PBEsol+DMFT predicts that NiCu2Sn2 (#187) has a max. long-lived d moment (PM state) of 0.026 μB, a largest equal-time local magnetic moment of any d shell of 0.911 μB and an effective mass enhancement of 1.062.